Computed values

amorphous HfO2 with 6.7 OH per nm², reaction O-H* + Zr(NMe2)4 → O-Zr(NMe2)3* + HNMe2 (Zr(NMe2)4 = tetrakis(dimethylamido)zirconium), 1.19 nm² cell, gas at 10 Pa
functional: transition-state theory on rev-vdW-DF2//r²SCAN+rVV10
remark: not checked against measurements; an upper limit; one patch of a glass that a learned potential made; with estimated vibrations
Arrhenius-form activation energy for release of the gaseous product from the surface at 250 °C: 0.80 eV
log10 of the desorption rate constant of the gaseous product in s⁻¹ at 250 °C: 11.5

Si₃N₄ (amorphous, 4.3 F and 4.3 NH per nm² of surface), reaction Mo(CO)6 → Mo(CO)5* + CO, 1.16 nm² cell, gas at 10 Pa
functional: transition-state theory on r²SCAN+rVV10
remark: not checked against measurements; its edge-sharing tetrahedra may be unusually reactive; one patch of a glass that a learned potential made; the slab has a lower form
Arrhenius-form activation energy for release of the gaseous product from the surface at 250 °C: 0.16 eV
log10(A_des / s⁻¹) for the gaseous product at 250 °C: 14.5
log10 of the desorption rate constant of the gaseous product in s⁻¹ at 250 °C: 12.9

α-cristobalite SiO2(101) with 4.9 NH2 per nm², reaction NH2* + aniline → NHPh* + NH3, 1.63 nm² cell, gas at 10 Pa
functional: transition-state theory on rev-vdW-DF2//r²SCAN+rVV10
remark: not checked against measurements; the slab has a lower form; the surface is metastable, as it has a lower form
Arrhenius-form activation energy for release of the gaseous product from the surface at 250 °C: 0.28 eV
log10 of the desorption rate constant of the gaseous product in s⁻¹ at 250 °C: 12.4

amorphous Al₂O₃ surface with an OH density of 7.2 nm⁻², reaction [C8H17S]* + MoCl5 → Cl* + [C8H17S]MoCl4 at a full inhibitor layer of 1-octanethiol (bound by OctSH + OH* → C8H17S* + H2O; 4.5 per nm²), less one molecule per cell,, 1.11 nm² cell, gas at 10 Pa
functional: transition-state theory on HSE06-D3(BJ)//r²SCAN+rVV10
remark: not checked against measurements; in the adsorbed product the ligand only bridges to the surface; one patch of a glass that a learned potential made; the slab has a lower form; with estimated vibrations
Arrhenius-form activation energy for release of the gaseous product from the surface at 400 °C: 1.41 eV
log10 of the desorption rate constant of the gaseous product in s⁻¹ at 400 °C: 11.2